{"formula": "β-Si3N4(0001) with 6.0 NH2 and 6.0 NH per nm²", "case": "C atom (in C9H24N3Zr; bonded to 2 H, N and C; one of 3 alike) of the adsorbed product of the step N-H* + Zr(NEtMe)4 → N-Zr(NEtMe)3* + HNEtMe, coverage 0.67 per nm²", "xc": "r2SCAN ΔSCF on r2SCAN+rVV10 geometries", "remark": "its lab check passed, but had no case like this; the product may have lower forms", "C 1s core-level binding energy (CLBE, from the surface's pre-adsorption vacuum level, aligned to one measured peak) [eV]": 289.42}
{"formula": "wurtzite AlN with Mg on 37.5% of the cation sites and W on 12.5% of the cation sites", "case": "stress-free, one quasi-random Al24Mg18W6N48 cell", "xc": "HSE06 on r2SCAN+rVV10 geometries", "remark": "this method missed its lab check", "calculated bandgap energy (counting any defect levels) [eV]": 0.88}
{"formula": "gas-phase silylation reaction Mo(N(CH3)2)4 + Si2H6 → Mo(N(CH3)2)3(SiH3) + SiH3N(CH3)2", "xc": "r2SCAN-D4//ωB97X-D3(BJ) (ωB97X-V for some structures)", "remark": "not checked against measurements", "activation enthalpy at 298 K relative to the separated reactants on the triplet surface [kJ/mol]": 92.4}
{"formula": "CH3CH2I(a) → CH2CH2I(a) + H(a) on Ru(0001) precovered with 1.3 2,4-dimethylpentadienyl/nm²", "case": "1.59 nm² cell, dmpd: 2,4-dimethylpentadienyl", "xc": "rev-vdW-DF2", "remark": "the saddle is mainly another motion than the bond's breaking; a reactant or product has no intact minimum; further bonds break past the saddle", "C-H separation at the saddle point for the dissociating bond [angstrom]": 1.16, "ν_imag of the transition state (magnitude, slab frozen) [1/cm]": 81, "total net Bader charge of the adsorbed species in the TS geometry [e]": -0.09, "ΔE_ZPE‡ for the forward reaction [eV]": -0.07}
{"formula": "pristine Al(111)", "case": "ordered monolayer of the sulfonic acid C6H6O3S (R-SO3H → RSO3* + ½ H2, R = phenyl), 4.84 molecules per square nanometre, with 2 in the computational cell", "xc": "r2SCAN+rVV10 on rev-vdW-DF2 geometries", "remark": "not checked against measurements; a thicker slab binds a little more weakly", "ΔE_rxn per molecule (vs uncoated surface + gas, negative if favourable) [eV]": -2.31}
{"formula": "the aqueous cleavage of the Al-N bond of Al(NH2)2(NH3)-NHAl(NH2)2(NH3) (a cluster model of AlN) by HF", "case": "3 further explicit waters, etchant at 1 mol/L, a path on which the metal first binds the new group", "xc": "r2SCAN-D4/SMD//B3LYP-D4", "remark": "this method missed its lab check; includes the metal's uptake of water; the metal may hold too few waters; forms with a further bridge, which can be much lower, were left out", "free energy of the pre-reaction complex with respect to the isolated reactants at 25 °C [kJ/mol]": -264.8, "activation free energy from the separated reactants to the first transition state (Al–F bond formation) at 25 °C [kJ/mol]": -220.2, "ΔG of the intermediate vs. separated reactants (bond intact, new ligand other than H2O on the metal, 25 °C) [kJ/mol]": -269.5, "relative free energy of TS2 at 25 °C (Al-N cleavage, separated reactants taken as zero) [kJ/mol]": -223.1, "relative Gibbs energy of the post-reaction complex (25 °C, separated reactants as zero) [kJ/mol]": -284.0}
{"formula": "alpha-alumina", "sg": "R-3c, No. 167", "case": "point defect Ru_{Al}, charge +1, spin 1, about C1 symmetry, nucleus: O with 3 Al at 1.88 to 2.05 Å and 1 Ru at 1.99 Å, 1.99 Å from the atom with the most spin", "xc": "HSE", "oxygen-17 hyperfine interaction tensor eigenvalue closest to zero [MHz]": 1.23, "principal component of A(¹⁷O) with the second-largest magnitude [MHz]": 2.98, "¹⁷O HFC principal value A_ii (greatest in magnitude) [MHz]": -9.15, "core correction A_1c to the ¹⁷O Fermi-contact hyperfine coupling [MHz]": 1.51}
{"formula": "zinc-blende cadmium sulfide", "case": "point defect Ni_{i}", "xc": "r2SCAN with HSE06 band edges", "remark": "a lower state may be missing; less sure for a partly filled d or f shell", "trap level E_t − E_v (2+/1+) [eV]": 0.75, "trap depth E_c − E_t (2+/1+) [eV]": 1.36, "trap level E_t − E_v (1+/0) [eV]": 1.85, "trap depth E_c − E_t (1+/0) [eV]": 0.26}
{"formula": "a-SiO2, 1.4 free OH per square nanometre", "case": "ligand transfer O* + TaF5 → O-TaF4* + F*, which hands F to a top Si atom (originally bonded to 4 O), 1.45 nm² supercell", "xc": "r2SCAN+rVV10", "remark": "one patch of a glass that a learned potential made; other bonds change too; the site is in a strained three-membered ring; the surface is metastable, as it has a lower form", "ΔE_ZPE for the reaction, from isolated reactants to product [eV]": 0.03}
{"formula": "Si vacancy near the Si3N4/Si(111) interface", "case": "Δz = 3.7 Å into Si from interface 1, site with coordination 4 (all Si)", "xc": "HSE", "remark": "one site in one model", "total spin magnetisation in charge state +2 [Bohr magnetons]": 0.00, "shortest Si-Si distance across the vacancy in charge state +2 [angstrom]": 3.84}
{"formula": "Ge-Ge bond cleavage in Ge(GeH3)2(OH)-GeH3 (a cluster model of germanium) by NH2O⁻ in aqueous solution", "case": "extra explicit waters: 3, etchant: 1 M, mechanism: associative", "xc": "LC-ωPBE-D3(BJ)/SMD//B3LYP-D4", "remark": "this method missed its lab check", "free energy of the pre-reaction complex with respect to the isolated reactants at 25 °C [kJ/mol]": 2.7, "G_rel of the Ge–O bond-forming, H-transfer transition state TS1 (25 °C, zero at separated reactants) [kJ/mol]": 25.0, "G_rel of the 1st intermediate (adduct, T = 25 °C, referenced to separated reactants) [kJ/mol]": 19.2, "G_rel of intermediate 2 after bond scission and attachment of a new group to the center (25 °C, reference: separated reactants) [kJ/mol]": 67.4, "ΔG(TS3, H transfer) vs. separated reactants at 25 °C [kJ/mol]": 89.6, "relative Gibbs energy of the post-reaction complex (25 °C, separated reactants as zero) [kJ/mol]": 11.3}
{"formula": "an extra Y atom in amorphous Ta75Si25", "case": "relaxed from the largest voids, mean over sites", "xc": "PBEsol on r2SCAN geometries", "remark": "not checked against measurements; a learned potential made the glass", "incorporation energy with respect to bulk Y [eV]": 2.79}
{"formula": "wurtzite Al0.67Sc0.33N with Si on 2.08% of the cation sites and C on 2.08% of the anion sites", "case": "stress-free, one quasi-random Al31Sc16SiCN47 cell, uniform polarization reversal through the layered hexagonal structure", "xc": "r²SCAN", "remark": "the same calculation in r2SCAN+rVV10 missed its lab check; real films switch at far lower fields", "theoretical intrinsic coercivity from the steepest slope of the polarization-reversal path, forward [MV/cm]": 14.3, "homogeneous-switching coercive field from the path's steepest slope, backward [MV/cm]": 14.7}
{"formula": "Ni(Me-amd)2 adsorbed on Al-terminated Ni2Al3(10-11)", "case": "Me-amd: N,N'-dimethylacetamidinate", "xc": "detailed balance with unit sticking on r2SCAN+rVV10//rev-vdW-DF2", "remark": "the same calculation in rev-vdW-DF2 missed its lab check on binding energies; some starts fell apart, so it may be short-lived", "log10 k_des (s⁻¹) at 200 °C": -37.6, "log10 k_des (s⁻¹) at 300 °C": -27.3, "log10 k_des (s⁻¹) at 400 °C": -20.0}
{"formula": "ordered Ga0.25Al0.75P", "sg": "P-43m, No. 215", "case": "point defect Sr_{Ga}, ordered alloy, under the most favorable growth conditions for the defect, Δμ_Sr = -2.39 eV and Δμ_Ga = -0.81 eV relative to the elemental phases", "xc": "r2SCAN with HSE06 band edges", "remark": "not converged with the cell's size; not checked against measurements", "E_form at the VBM (q = +1) [eV]": 3.10, "E_form at the VBM (q = 0) [eV]": 3.29, "E_form at the VBM (q = -1) [eV]": 4.04, "midgap formation energy [eV]": 2.89}
{"formula": "SiH3SiH2SiH2 adsorbed on Si-terminated TaSi2(10-12) precovered with 7.9 Br per nm²", "case": "1.53 nm² cell", "xc": "r2SCAN+rVV10//rev-vdW-DF2", "remark": "the same calculation in rev-vdW-DF2 missed its lab check on clean surfaces; the surface itself rearranges; the layer rearranges into a higher form than its reference, and a lower one may exist; the layer has a lower arrangement that the search missed; may include a further rebuilding of the surface", "E_f (vs. SiH4(g), H2(g)) [eV]": 0.02}
{"formula": "F dopant at the O site of amorphous Ga-Zn-O with cation ratio Ga:Zn = 5:1", "case": "for E_F at the conduction band minimum and ½F2 and ½O2 reservoirs, at the oxygen site formerly bound to gallium at 1.81 and 1.92 Å and zinc at 2.02 Å", "xc": "HSE", "remark": "a learned potential made the glass; not checked against measurements; one site in one model", "E_f (q = +1) [eV]": -0.35}
{"formula": "gas-phase dissociative ionization e⁻ + CrO2H(NMe2) → CrO2(NMe2) + H⁺ + 2 e⁻", "xc": "B2GP-PLYP-D3(BJ)//ωB97X-D3(BJ)", "remark": "not checked against measurements; the double hybrid and the other functionals disagree; spin-contaminated", "thermodynamic energy threshold E_thr at 0 K [eV]": 17.64}
{"formula": "the reaction Al(CH3)3* → Al(CH3)2* + CH3* on Rh(111) precovered with 6.0 Cl per nm²", "case": "1.01 nm² cell", "xc": "rev-vdW-DF2", "remark": "this method missed its lab check on clean surfaces' barriers; the layer rearranges into a higher form than its reference, and a lower one may exist; any barrier to entering the layer is left out", "transition-state energy referenced to the vapour-phase reactant [eV]": -1.49}
{"formula": "Mg-doped polar orthorhombic Hf0.75Zr0.25O2 (Pca2₁) with Mg on 6.25% of cation sites and charge-compensating vacancies on 3.12% of O sites", "case": "at zero stress, one Hf23Zr7Mg2O62 SQS realization, spatially uniform switching, roles of polar and spacer layers exchanged", "xc": "r²SCAN", "remark": "the same calculation in r2SCAN+rVV10 missed its lab check; real films switch at far lower fields", "theoretical intrinsic coercivity from the steepest slope of the polarization-reversal path, forward [MV/cm]": 12.3, "homogeneous-switching coercive field from the path's steepest slope, backward [MV/cm]": 6.9}
{"formula": "ScAl", "sg": "Pm-3m, No. 221", "case": "free-standing (110) slab, 1.19 nm thick,, 5-layer slab", "xc": "RPBE on rescaled r2SCAN geometries", "g(E_F), electronic density of states per atom at the Fermi level [states/(eV atom)]": 0.582}
{"formula": "heavily doped GaSb (F-43m) with 3.12% substitution of Ga by B ([B] = 5.5×10²⁰ cm⁻³)", "case": "periodic doping, neutral charge state, lattice vectors held at pristine r2SCAN+rVV10 values, SOC off", "xc": "LAK on r2SCAN geometries", "remark": "not checked against measurements", "electron–dopant scattering potential (rms matrix element × cell volume) for states 0.89 Å⁻¹ apart and 0.14 eV from the band edge [eV Å³]": 110}
{"formula": "In-Ga-Zn oxide (amorphous, 10:1:1 metal atomic ratio)", "case": "In atom (bonded to 5 O at 2.08 to 2.20 Å), melt-quench model no. 5, without defects", "xc": "HSE06 on r2SCAN geometries", "remark": "such values missed their lab check, which had only other elements; a learned potential made the glass", "C_Q(¹¹⁵In) [MHz]": 272}
{"formula": "In-Ga-Zn oxide (amorphous, 3:1:2 metal atomic ratio)", "case": "O atom (bonded to 2 In, 1 Ga and 1 Zn; 3.99 Å from the defect) at interstitial H (charge +1; as a hydroxyl; nearest metals Zn at 2.4 Å, In at 2.5 Å, Zn at 2.7 Å, In at 2.8 Å and Ga at 2.8 Å)", "xc": "HSE06 on r2SCAN geometries", "remark": "such values missed their lab check; a learned potential made the glass; the sign means little, as η is near 1", "oxygen-17 quadrupolar coupling C_Q [MHz]": -2.28}
{"formula": "bare Ir(111)", "case": "surface Ir atom (bonded to 9 Ir, and to C of the adsorbate; 0.1 Å above the adsorbate-free surface's top heavy atom; one of 2 alike) beside intact adsorbed CH2, coverage 0.98 per nm²", "xc": "r2SCAN on r2SCAN+rVV10 geometries", "remark": "at best metastable, as a reacted form is lower", "Bader effective charge of iridium in the ground state [e]": 0.05, "Ir Bader charge (core-hole state, incl. hole charge) [e]": -0.12}
{"formula": "c-boron nitride", "case": "(V_{B}–H_{i}) defect complex, charge 0, spin 1, about C3v symmetry, nucleus: N with 1 H at 1.02 Å and 3 B at 1.55 Å, 2.76 Å from the atom with the most spin", "xc": "r2SCAN on HSE06 geometries", "remark": "in a test radical the isotropic part was over 25% off the all-electron value", "¹⁴N Fermi contact hyperfine constant [MHz]": -2.45, "dipolar hyperfine coupling T of ¹⁴N (A∥ = A_iso + 2T) [MHz]": -0.25}
{"formula": "BF3/Cu(100), clean surface", "case": "0.99 intact molecules per nm²", "xc": "r2SCAN+rVV10", "shortest adsorbate-surface F(ads)···Cu(surf) contact (non-bonded) [angstrom]": 3.02, "largest change in B–F bond distance upon adsorption [angstrom]": 0.005}
{"formula": "the product complex of the gas-phase protolysis MnCp2 + HBr → MnCpBr + CpH", "case": "sextet", "xc": "ωB97X-D3(BJ)", "remark": "a ground state's spin is unsure", "entropy with respect to the infinitely separated reactants (298 K, 1 bar) [J/(mol K)]": -128.0}
{"formula": "the reaction 2 [AlI3]2(g) + 1/2 [ScI3]2(g) + 6 H2(g) → Al3Sc(s) + AlI3(g) + 12 HI(g)", "xc": "CCSD(T) with measured sublimation enthalpies and rev-vdW-DF2's formation energy of the solid", "reaction enthalpy at 298 K [eV]": 13.80}
{"formula": "heavily doped GaAs (F-43m) with 3.12% substitution of Ga by Y ([Y] = 6.9×10²⁰ cm⁻³)", "case": "neutral dopants in a periodic supercell, undoped r2SCAN lattice parameters, without SOC", "xc": "LAK on r2SCAN geometries", "remark": "the same calculation in HSE06 missed its lab check", "calculated dopant-induced band-gap change ΔE_g between host-derived band edges [eV]": 0.068}
{"formula": "4H-silicon carbide", "case": "(Sc_{Si}–F_{i}) defect complex, 4H polytype, charge +1, spin 1/2, on the quasi-cubic site of Si, about Cs symmetry, nucleus: Si with 4 C at 1.84 to 1.97 Å and 1 Sc at 2.60 Å, 1.88 Å from the atom with the most spin", "xc": "DD-PBE0 on HSE06 geometries", "remark": "the isotropic part lacks core polarization", "Si-29 contact hyperfine constant [MHz]": 17.9, "anisotropic part b of the silicon-29 hyperfine interaction (where A∥ = a + 2b) [MHz]": -1.13}
{"formula": "gallium nitride (GaN)", "sg": "P63mc, No. 186", "case": "Ca_Ga at a c-type screw threading dislocation, b = [0001], line direction [0001], lowest-energy core found, one defect every 10.4 Å along the line", "xc": "HSE06 on r2SCAN geometries", "remark": "the same calculation in r2SCAN missed its lab check in Si", "dislocation binding energy for a Fermi level 1.36 eV above the valence band maximum, positive if attractive [eV]": 2.41, "dislocation binding energy for a Fermi level 3.07 eV above the valence band maximum, positive if attractive [eV]": 1.73}